According to DFT (r2SCAN), an O atom (bonded to 1 In, 1 Ga and 1 Zn; 3.62 Å from the defect) at an O vacancy holding one H (charge +1; as H on metal; the missing O was bonded to 3 In; nearest metals In at 2.2 Å, In at 2.2 Å, In at 3.0 Å, Zn at 3.2 Å and In at 3.7 Å) in amorphous InGaZnO4 with a low mass density of 4.75 g cm⁻³ (remark: such values missed their lab check; a learned potential made the glass) has a quadrupole coupling C_Q of ¹⁷O of 5.02 MHz and a field-gradient asymmetry η of 0.32.